PBEsol predicts that cubic Mg₄ZrN₄ (magnesium zirconium nitride) (space group P-43m) has a length of lattice vector a of 4.906 Å, a calculated density of 3.438 g/cm3 and an average distance from each atom to its closest neighbor of 2.105 Å.